AlN, C-vacancy pair (C$_{N}$–V$_{N}$), charge -1, spin 1/2, about Cs symmetry, nucleus: N with 4 Al at 1.86 to 1.91 Å, 1.9 Å from the atom with the most spin, mean of 2 alike
functional: r²SCAN on HSE06 geometries
remark: in a test radical the isotropic part was over 25% off the all-electron value
¹⁴N isotropic hyperfine coupling constant: 15.8 MHz
axial part b of the ¹⁴N hyperfine interaction (A∥ = a$_{iso}$ + 2b): 1.52 MHz

beta-Si$_{3}$N$_{4}$, O interstitial, charge +1, spin 1/2, about C1 symmetry, nucleus: N with 3 Si at 1.70 to 1.75 Å, 3.29 Å from the atom with the most spin
functional: r²SCAN on HSE06 geometries
remark: in a test radical the isotropic part was over 25% off the all-electron value
¹⁴N isotropic hyperfine coupling constant: 5.18 MHz
axial part b of the ¹⁴N hyperfine interaction (A∥ = a$_{iso}$ + 2b): 1.33 MHz

sinoite (Si$_{2}$N$_{2}$O), substitutional Fe on the Si site, charge 0, spin 2, about C1 symmetry, nucleus: N with 2 Si at 1.73 Å and 1 Fe at 1.81 Å, 1.81 Å from the atom with the most spin
functional: r²SCAN on HSE06 geometries
remark: in a test radical the isotropic part was over 25% off the all-electron value
¹⁴N isotropic hyperfine coupling constant: 4.13 MHz
axial part b of the ¹⁴N hyperfine interaction (A∥ = a$_{iso}$ + 2b): -2.03 MHz

4H-SiC, N-N pair (N$_{i}$–N$_{i}$), 4H polytype, charge +1, spin 1/2, about C1 symmetry, nucleus: N with 2 C at 1.42 to 1.43 Å and 1 Si at 1.67 Å, part of the defect and with the most spin
functional: DD-PBE0 on HSE06 geometries
remark: this charge is never the stable one
¹⁴N isotropic hyperfine coupling constant: 8.75 MHz
axial part b of the ¹⁴N hyperfine interaction (A∥ = a$_{iso}$ + 2b): 12.1 MHz
e²Qq/h (¹⁴N): 3.28 MHz
net unpaired spin inside the atomic Voronoi polyhedron: 0.204 electrons

monoclinic HfO$_{2}$ (space group P2$_{1}$/c, no. 14), F-N pair (F$_{O}$–N$_{O}$), charge -1, spin 1/2, on the O site with 4 Hf at a mean 2.20 Å and the O site with 3 Hf at a mean 2.08 Å, about C1 symmetry, nucleus: N with 4 Hf at 2.11 to 2.19 Å, part of the defect, 4.56 Å from the atom with the most spin
functional: PBEsol on HSE06 geometries
¹⁴N isotropic hyperfine coupling constant: 0.21 MHz
axial part b of the ¹⁴N hyperfine interaction (A∥ = a$_{iso}$ + 2b): 0.11 MHz
e²Qq/h (¹⁴N): 0.44 MHz
net unpaired spin inside the atomic Voronoi polyhedron: 0.002 electrons

h-BN (space group P6$_{3}$/mmc, no. 194), N-site vacancy, at the measured lattice, charge 0, spin 1/2, about Cs symmetry, nucleus: N with 3 B at 1.44 to 1.45 Å, 3.12 Å from the atom with the most spin
functional: hybrid DFT (HSE06)
¹⁴N isotropic hyperfine coupling constant: 3.26 MHz
axial part b of the ¹⁴N hyperfine interaction (A∥ = a$_{iso}$ + 2b): 0.77 MHz
e²Qq/h (¹⁴N): -0.10 MHz
net unpaired spin inside the atomic Voronoi polyhedron: 0.017 electrons
s contribution to the site's PAW-sphere spin magnetisation: 0.001 electrons
integrated p spin density inside the atomic PAW sphere: 0.008 electrons

GaN, substitutional Ni on the Ga site, charge 0, spin 3/2, about C3v symmetry, nucleus: N with 4 Ga at 1.95 to 1.96 Å, 4.9 Å from the atom with the most spin, mean of 6 alike
functional: DD-PBE0 on HSE06 geometries
¹⁴N isotropic hyperfine coupling constant: 0.67 MHz
axial part b of the ¹⁴N hyperfine interaction (A∥ = a$_{iso}$ + 2b): 0.25 MHz
e²Qq/h (¹⁴N): -0.06 MHz
net unpaired spin inside the atomic Voronoi polyhedron: 0.011 electrons

α-quartz GeO$_{2}$ (space group P3$_{1}$21, no. 152), substitutional N on the O site, charge 0, spin 1/2, about C1 symmetry, nucleus: N with 2 Ge at 1.82 to 1.83 Å, part of the defect and with the most spin
functional: r²SCAN on HSE06 geometries
remark: in a test radical the isotropic part was over 25% off the all-electron value
¹⁴N isotropic hyperfine coupling constant: 54.2 MHz
axial part b of the ¹⁴N hyperfine interaction (A∥ = a$_{iso}$ + 2b): 41.7 MHz